Computed values

Nb6WC2N5 (P3m1) (+0.5% biaxial strain in the (0001) plane) was studied in PW91, where its density of states within about 0.4 eV of the Fermi level equals 0.295 states/eV per atom. Within DFT (LDA), LaCuGa3 (I-4m2) is found to have a formation energy of -0.6 eV per atom.